Simulation summary

Calculations on Cu3Ti-type Cu3Sn with PET-OMat-S (machine-learned potential) yield a formation energy of 0.00 eV atom⁻¹. As measured, Cu3Sn (Pmmn) has a formation enthalpy of -32.8 kJ/mol (orthorhombic Cu3Ti type).